At the r2SCAN level, a (110)-oriented F3 N1 Sr3 surface (Pm-3m, no. 221) (top layer a half-occupied layer of Sr2F2, then SrNF, from the bulk band edges) (remark: The ionisation energy lies outside the usual range, so it may be wrong) shows an electron affinity of -0.10 eV.
According to r²SCAN with HSE06 band edges, Cd(Ag) in Ag4 Rb2 S3 (C2/m, no. 12) (site 4i at 0.49 0 0.63, in the growth that favours it most) has a defect formation energy E^f for a mid-gap Fermi level of 0.55 eV.
At the r²SCAN with HSE06 band edges level, Sb on Ge's site in BaGe2 (Pnma) (site 4c at 0.42 0.25 0.59, in the growth that favours it most) shows a defect formation energy E^f for a mid-gap Fermi level of 0.50 eV.
According to r²SCAN+rVV10, the (111) surface of Pb3SnTe4 (P4/mmm) (ending in half a plane of SnTe over PbTe) has a specific surface energy of 0.37 J m⁻².
At the r2SCAN level, a self-trapped electron in AgMgInF6 (P42nm) (remark: no self-trapped carrier was found) shows a self-trapping energy EST of 0.00 eV.
At the r2SCAN level, a (101)-oriented Ge1 Se8 V4 surface (I-4m2, no. 119) (top layer a half-occupied layer of V, then 2 Se) shows a vacuum work function of 4.74 eV.
According to HSE06, K(i) in α-quartz SiO2 (P3221, no. 154) (remark: the host may rearrange around K_i(-1)) has a net spin moment at charge -1 of 0 μ_B.
According to HSE06, Al on Zn's site in ZnInGaO4 (Cmcm) has a (0/+) charge transition level above the VBM of 2.72 eV and a (0/+) charge transition level below the CBM of 0.02 eV.